Simulation summary

layer of atomic N on the Al-terminated θ-CuAl2(001) surface, 5.5 at./nm² of N by BEEF-vdW on rescaled rev-vdW-DF2 geometries (remark: the same calculation in rev-vdW-DF2 missed its lab check on pure metals) → mean adsorption energy per N atom (N taken from gaseous NH3 minus 3/2 H2, negative if exothermic) -0.65 eV